First-principles data

Within r²SCAN+SOC, the hexagonal Ca3ZnAl3Sn2 (10-10) surface (space group P-62m) (6.3 Å film) is found to have a density of states within about 0.2 eV of the Fermi level of 0.585 states/eV per atom.